Simulation summary

formula  case  theory  remark  principal ¹¹B hyperfine coupling constant of smallest magnitude [MHz]  intermediate-magnitude principal value of the ¹¹B hyperfine tensor [MHz]  principal ¹¹B hyperfine coupling constant with the largest absolute value [MHz]  core contribution to A_iso(¹¹B) [MHz]
hexagonal boron nitride  N–B complex (N_{B}–B_{N}), at the measured lattice, charge -1, spin 1/2, about C1 symmetry, nucleus: B with 2 N at 1.44 to 1.49 Å and 1 B at 1.60 Å, with the most spin  DFT-HSE06  this charge is never the stable one; in a test radical the isotropic part was over 25% off the all-electron value  -17.1  -19.3  39.8  -26.0